DFT results

Compound	Case	Functional	Remark	Result
OH-terminated disordered RuO2 layer on Ru(0001) at 3.8 OH/nm², modelling native ruthenium oxide	reaction C3H9OSi* + H2 → C3H10OSi + H* at a full inhibitor layer of (dimethylamino)trimethylsilane (bound by SiMe3(NMe2) + H* → SiC3H9* + C2H7N; 2.5 per nm²), cell footprint 1.57 nm²	RPBE//r2SCAN+rVV10	r2SCAN+rVV10 missed its lab check on layers' densities and losses; its electronic state is in doubt; one patch of a glass that a learned potential made	energy of the adsorbed products relative to the separated reactants -0.76 eV; reaction energy between isolated reactants and isolated products -1.07 eV; by-product desorption energy -0.31 eV
TiN(100) (clean surface)	reaction C4H10O3P* + H2O → BuPO3H2 + OH* at a full inhibitor layer of butylphosphonic acid (bound by BuPO3H2 → PC4H10O3* + ½ H2; 5.6 per nm²), cell footprint 1.78 nm²	r2SCAN+rVV10	this method missed its lab check on layers' densities and losses	energy of the adsorbed products relative to the separated reactants 1.06 eV; reaction energy between isolated reactants and isolated products 2.19 eV; by-product desorption energy 1.13 eV
non-crystalline SiO2 with an areal fluorine density of 4.1 atoms nm⁻²	reaction F* + Hf(NEtMe)4 → NEtMe* + HfF(NEtMe)3 (Hf(NEtMe)4 = tetrakis(ethylmethylamido)hafnium), cell footprint 1.45 nm²	r2SCAN+rVV10	not checked against measurements; one patch of a glass that a learned potential made; the slab has a lower form	energy of the adsorbed products relative to the separated reactants -1.27 eV; reaction energy between isolated reactants and isolated products -0.68 eV; by-product desorption energy 0.59 eV
bare Ru(10-10)	reaction HfCl4 → HfCl4* (between the inhibitors) at a full inhibitor layer of (dimethylamino)trimethylsilane (bound by SiMe3(NMe2) → SiC5H14N* + ½ H2; 2.2 per nm²), 0.92 nm² cell	rev-vdW-DF2//r2SCAN+rVV10	not checked against measurements; its electronic state is in doubt; r2SCAN+rVV10's magnetism here may be an artefact	energy of the adsorbed products relative to the separated reactants -2.09 eV
Si(100)(2×1) saturated with one OH/H pair per dimer (all OH on one side of the row)	reaction Si-H* + RuCp2 → Si-Ru(C5H5)* + CpH (with further changes of bonds; RuCp2 = bis(cyclopentadienyl)ruthenium), cell footprint 1.18 nm²	optB88-vdW//r2SCAN+rVV10	not checked against measurements; other bonds change too	reaction energy between isolated reactants and isolated products 0.50 eV
pristine Mo(110)	reaction Ru(cymene)(chd) → Ru(cymene)* + chd* (Ru(cymene)(chd) = (1,3-cyclohexadiene)(p-cymene)ruthenium), cell footprint 1.12 nm²	r2SCAN+rVV10	not checked against measurements	reaction energy from the separated reactants to the adsorbed products, with the surface annealed -4.62 eV
amorphous Si3N4 surface with 4.3 NH2 nm⁻² and 4.3 NH nm⁻²	reaction [C2H4S2]H* + Ru(EtCp)2 → [C2H4S2]Ru(EtCp)* + EtCpH (Ru(EtCp)2 = bis(ethylcyclopentadienyl)ruthenium) at a full inhibitor layer of 1,2-ethanedithiol (bound by ethanedithiol + NH2* → C2H5S2* + NH3; 3.4 per nm²), less one molecule per cell,, cell footprint 1.16 nm²	rev-vdW-DF2//r2SCAN+rVV10	not checked against measurements; its edge-sharing tetrahedra may be unusually reactive; one patch of a glass that a learned potential made; the reference layer relaxed to a lower form; the slab has a lower form	energy of the adsorbed products relative to the separated reactants -0.28 eV; reaction energy between isolated reactants and isolated products 1.73 eV
H-covered Si0.5Ge0.5(100)-(2×1) in which both atoms of every dimer carry one H each	reaction Si-H* + GeCl4 → Si-GeCl3* + HCl, cell footprint 1.22 nm²	optB88-vdW//r2SCAN+rVV10	not checked against measurements; one random arrangement of the alloy; other bonds change too	energy of the adsorbed products relative to the separated reactants -0.62 eV; reaction energy between isolated reactants and isolated products -0.46 eV; by-product desorption energy 0.16 eV
pristine W(110)	reaction [C6H6N]* + Si(OH)(OtBu)3 → OH* + [C6H6N]Si(OtBu)3* (Si(OH)(OtBu)3 = tris(tert-butoxy)(hydroxy)silane) at a full inhibitor layer of aniline (bound by aniline → C6H6N* + ½ H2; 2.7 per nm²), less one molecule per cell,, cell footprint 1.48 nm²	r2SCAN+rVV10	not checked against measurements	energy of the adsorbed products relative to the separated reactants -0.71 eV
amorphous HfO2 with 6.7 OH per nm²	reaction O-H* + Hf(NMe2)4 → O-Hf(NMe2)3* + HNMe2 (Hf(NMe2)4 = tetrakis(dimethylamido)hafnium) at a full inhibitor layer of benzoic acid (bound by PhCOOH + OH* → C7H5O2* + H2O; 5.0 per nm²), less one molecule per cell,, 1.19 nm² cell	HSE06-D3(BJ)//r2SCAN+rVV10	not checked against measurements; a surface atom is drawn up, over an unknown barrier; one patch of a glass that a learned potential made; the inhibitors move aside, over an unknown barrier	energy of the adsorbed products relative to the separated reactants 1.39 eV
amorphous MoO3 with 4.1 OH per nm² (a model of molybdenum's native oxide), carrying the product of O-H* + MoCl5 → O-MoCl4* + HCl (with that O pulled off the surface)	reaction MoOCl4* + H2 → MoHCl4(OH)*, cell footprint 1.46 nm²	r2SCAN+rVV10	not checked against measurements; one patch of a glass that a learned potential made; the precursor's own reaction is doubtful	energy of the adsorbed products relative to the separated reactants 0.82 eV
clean CoSi2(111) whose top three atomic planes are Si, Co and Si, in that order	reaction MoF6 → MoF5* + F*, cell footprint 1.10 nm²	RPBE//r2SCAN+rVV10	not checked against measurements; a structure isn't fully relaxed; other bonds change too	energy of the adsorbed products relative to the separated reactants -1.17 eV